First-principles data

Sn₂WNb₅ (space group P4̄m2) by DFT-PBEsol => formation energy from the elements -0.17 eV/atom
AgZn2InS4 (space group I-42m) by DFT-PBEsol (remark: doubtful) => static relative permittivity 10.1
CdBeGeS₃O (space group P1), biaxially strained by -1% in the (010) plane by DFT-PBEsol => energy relative to the unstrained structure 1.249 meV per atom, direction-averaged in-plane stress σip (positive for tension) -1.104 GPa
BiNa₂IO₆ (space group Fm3̄m) by GW (G0W0@HSE06) => theoretical direct gap Eg,dir 4.427 eV
LaAu4Zn (space group F-43m), on the lattice of LaPt4Zn by N12 => theoretical energy band gap 0.00 eV
rhombohedral LaAlO3 (space group R-3c), -1.2% uniaxial strain along [1-100] by r2SCAN50+SOC => theoretical energy band gap 8.41 eV [experiment: unstrained LaAlO3 (perovskite, R-3c): band gap 5.6 eV]
delta-SnAu (space group P6₃/mmc), biaxially strained by +2.4% in the (0001) plane by DFT-PBEsol (remark: without LO-TO splitting) => ω_max(Γ) 172 cm-1
cubic perovskite HgCsF₃, biaxially strained by -2.4% in the (111) plane by DFT-PBEsol => minimum optical phonon frequency ω_min at the Γ point (imaginary modes negative) 48.12 cm-1